When ordered Hf₀.₅Ti₀.₅O₂ (space group Pmn2₁) (+3.38% shear, axes [001] and [010]) is calculated with DFT-PBE, the average nearest-neighbour interatomic distance is 1.898 Å, the distance from oxygen to the closest atom in its first coordination shell is 1.799 Å and the longest O–neighbour distance in the first coordination sphere is 2.092 Å.

We ran DFT-PBEsol on ideal beta-cristobalite germanium oxide (remark: doubtful) and found that its average nearest-neighbour interatomic distance is 1.735 Å, its a is 8.016 Å and its avg. NN distance at the Ge site (4 neighbors) is 1.735 Å.

When cubic strontium zirconium oxide is calculated with RPBE, the Voigt-Reuss-Hill Poisson ratio ν_VRH is 0.243, the longitudinal sound velocity vl (polycrystalline) is 7.103 km/s, the S-wave velocity of the polycrystalline material is 4.136 km/s and the θD^el is 555.6 K. When SrZrO3 (Pnma) is measured, the Poisson's ratio is 0.25.

When a sheet of CdGeI6 (+1.6% biaxial strain in its plane) is calculated with DFT-r2SCAN, the ionisation energy is 6.51 eV.

We ran rigid-ion Morse (force field) on Ba₂O₆SnTi (space group P4/mmm) (uniaxial [001] strain of -1.2%) and found that its atomic volume is 13.4 Å³/atom.

We ran rev-vdW-DF2 on As₄OSe (space group Pc) (at 3 GPa) and found that its atomic volume is 19.0 Å³/atom.

When NbMo (space group Cmmm) is calculated with DFT-r2SCAN, the atomic volume is 16.7 Å³/atom.

We ran DFT-PBE on AlB4Sb5 (space group R3m) and found that its theoretical density is 5.523 g/cm3, its average nearest-neighbour interatomic distance is 2.323 Å, its a is 3.826 Å, its cell parameter along the c axis is 48.31 Å and its average distance from the Sb site to its first coordination shell is 2.320 Å.

When an ultrathin sheet of ordered Zr₀.₅Ti₀.₅SnS₄ (biaxial in-plane strain ε = +3%) is calculated with HSEsol, the electron affinity χ is 5.71 eV.

We ran PET-OMat-S (machine-learned potential) on TaNbMo2Ir4Si4 (space group Pm) (-0.8% biaxial strain in the (001) plane) and found that its atomic volume is 14.6 Å³/atom.

We ran DFT-PBEsol on an ultrathin sheet of BiSc₃SeTe₅ and found that its heat of formation is -0.87 eV per atom.

We ran EAM (force field) on NiCu (space group Pm-3m) and found that its atomic volume is 12.1 Å³/atom.

When tungsten disulphide (space group P6₃/mmc) (uniaxial [1-100] strain of +3%) is calculated with PBE+D3(BJ), the a is 3.221 Å, the cell parameter along the c axis is 12.08 Å, the theoretical density is 7.727 g/cm3, the average nearest-neighbour interatomic distance is 2.407 Å, the distance from tungsten to the closest atom in its first coordination shell is 2.407 Å and the longest W–neighbour distance in the first coordination sphere is 2.432 Å. In the lab, unstrained WS2 (C7, P63/mmc) shows a = 3.16, c = 12.3 Å. In the lab, unstrained WS2 (tungstenite, P63/mmc) shows a density of 7.7325 g/cm³ (X-ray).

We ran GFN1-xTB (tight binding) on TiO2 (space group P3221) (+1.6% biaxial strain in the (0001) plane) and found that its total energy per atom referenced to zero strain is 1.605 meV atom⁻¹ and its mean in-plane normal stress in the tension-positive convention is 0.948 GPa.

We ran SCAN on ordered Hf₀.₇₅Ti₀.₂₅O₂ (space group P2/m) (biaxially strained by +0.5% in the (100) plane) and found that its theoretical direct gap Eg,dir is 2.797 eV.

We ran SevenNet-0 (machine-learned potential) on B₅CIn₃ (space group Amm2) (remark: doubtful: it relaxed to a cell whose proportions differ from the given one's by over 8%) and found that its heat of formation is 0.49 eV per atom.

When KO₆ScSn₂ (space group Amm2) is calculated with MACE-MPA-0 (machine-learned potential), the bulk modulus B0 is 118 GPa.

We ran DFT (LDA) on AgCoCu (space group Imm2) (at 3 GPa) and found that its DOS within ~0.2 eV of EF is 1.419 states/eV per atom, its average vF is 2.183 10⁵ m/s, its spin polarisation in the vicinity of the Fermi level is -75.98 % and its largest local spin magnetic moment μ_spin is 1.457 μ_B.

We ran DFT-r2SCAN on ordered YMg₁.₅Cd₂.₅ (space group Amm2) and found that its atomic volume is 24.2 Å³/atom.

We ran MACE-MPA-0 (machine-learned potential) on Mg2Bi (space group Fm-3m) (remark: doubtful: the cell is unstable against strain in DFT) and found that its c11 is 10.77 GPa, its c12 is 20.30 GPa and its c44 is -12.54 GPa.

When In8SeSTe6 (space group Cmm2) (+3% uniaxial strain along [001], other dimensions held) is calculated with DFT-PBE, the average nearest-neighbour interatomic distance is 2.936 Å, the distance from tellurium to the closest atom in its first coordination shell is 2.853 Å and the longest Te–neighbour distance in the first coordination sphere is 2.871 Å.

We ran PBE+D3(BJ) on SeTeW (space group P6₃mc) and found that its atomic volume is 21.9 Å³/atom.

We ran PW91 on ordered Mg₀.₅Cd₀.₂₅Zn₀.₂₅S (space group P3m1) and found that its theoretical direct gap Eg,dir is 1.968 eV.

We ran DFT-PBE on C₆Fe₂₁Mo₂ (space group Fm-3m) and found that its magnetic moment per atom is 1.20 μB/atom.